Simulation summary

crystal & system & theory & remark & energy of the transition state relative to the neutral site alone and H2 in the gas [eV] \\
\hline
V_O near the a-ZrO₂/a-Al₂O₃ interface & 0.6 Å into the amorphous ZrO2 from interface 1, total charge 0, reaction: the O vacancy + H2 → 2 H on its cations & HISS & one path at one site in one model; the H2 is bound to the site; an end point may not be fully relaxed; more than one step, with one saddle converged; not checked against measurements & 0.56 \\
a regular Si-O bond near the interface of SiO2 on relaxed Si0.25Ge0.75(001) & 2.1 Å into the amorphous SiO2 from interface 1, total charge 0, reaction: among the atoms of Si-O + H2, a step that breaks Si-O and H-H and forms Si-H and O-H & RPBE & one path at one site in one model; a more direct path may be much lower; not checked against measurements & 3.24 \\
regular Si-O bond near the interface of nitrided SiO2 on Si0.75Ge0.25(110) strained to Si & 0.0 Å into the amorphous SiO2 from interface 1, total charge 0, reaction: among the atoms of Si-O + H2, a step that breaks H-H and forms Si-H and O-H & HISS & one path at one site in one model; a more direct path may be much lower; not checked against measurements & 2.39 \\
an O vacancy near the interface of amorphous La2O3 on amorphous HfO2 & 0.5 Å into the amorphous HfO2 from interface 1, total charge 0, reaction: the O vacancy + H2 → 2 H on its cations & HISS & one path at one site in one model; may include a change elsewhere in the stack; a lower spin state wasn't relaxed; not checked against measurements & 1.84 \\